{"formula": "PtGeSe", "sg": "Pca21", "xc": "G0W0 from r2SCAN (with r2SCAN's spin-orbit coupling added)", "theoretical G0W0+SOC direct–fundamental gap difference [eV]": 0.44}
{"formula": "BaAu2SnS4 (barium gold tin sulfide)", "sg": "No. 20", "xc": "G0W0 from r2SCAN (with r2SCAN's spin-orbit coupling added)", "theoretical G0W0+SOC direct–fundamental gap difference [eV]": 0.38}
{"formula": "PbS (lead sulfide)", "sg": "No. 63", "xc": "G0W0 from r2SCAN (with r2SCAN's spin-orbit coupling added)", "theoretical G0W0+SOC direct–fundamental gap difference [eV]": 0.00}